Simulation summary

crystal & system & method & remark & energetically favored charge state with E_F at the VBM of silicon [e] & stable charge state with the Fermi level at the conduction band minimum of Si [e] \\
\hline
a Si vacancy near the interface of SiO2 on Si(110) & 6.7 Å into the Si from interface 1, at a site bonded to 4 Si & HISS & one site in one model; shallow levels aren't counted; a nearby site is lower; a lower state of another sort isn't counted & 1 & -2 \\